DFT results

Crystal, System, Functional, Remark, Result
F occupying the oxygen site in a-InGaZnO₄ cooled from the melt at 3 K/ps, "O site, original bond lengths Zn–O 1.96 Å, Ga–O 2.02 Å, In–O 2.19 and 2.26 Å", HSE06 (relaxed in HSE06), a learned potential made the glass; not checked against measurements; one site in one model, transition level below conduction band (+1/-1) -0.53 eV
oxygen vacancy near the Al₂O₃/Ge(001) interface, "0.4 Å into the amorphous Al2O3 from interface 1, the upper (001) face of Ge against Al2O3, total charge +1, reaction: H in the O vacancy → the vacancy + H on a nearby anion", r2SCAN + transition-state theory with a kT/h prefactor, one path at one site in one model; an end point may not be fully relaxed; may include a change elsewhere in the stack; not checked against measurements, log10 of the zero-point-corrected forward rate per second (at 125 °C) -14.5; log10 of the zero-point-corrected forward rate per second (at 400 °C) -3.1
solid Ga(C11H24NOS)3 (C11H24NOS has SMILES CCN(CC)CC([O-])CSC(C)(C)C), "molecular crystal, space group P-1, 2 formula units per primitive cell", rev-vdW-DF2, -, mean Ga-O bond length 1.868 Å; mean Ga-N bond length 2.221 Å; shortest intermolecular S-H contact 2.74 Å; shortest intermolecular O-H contact 2.47 Å; shortest intermolecular C-H contact 2.75 Å
amorphous Ga-Zn oxide (Ga:Zn = 2:1), "O atom (bonded to 3 Ga; 2.92 Å from the defect) at interstitial H (charge -1; as a hydroxyl; nearest metals Ga at 2.4 Å, Ga at 2.4 Å, Ga at 2.5 Å, Ga at 2.5 Å and Ga at 2.6 Å)", r²SCAN, "not checked against measurements; a learned potential made the glass; metals trap two of the electrons, and in HSE06 such forms are almost never as stable as charge +1; without the cell's charged background, about 0.2 eV higher per unit of positive charge; with the core hole its sign may differ", initial-state O 1s binding-energy shift (relative to its element's mean in the defect-free film) 0.10 eV; initial-state O 1s binding-energy shift (relative to the same atom without the defect) 0.17 eV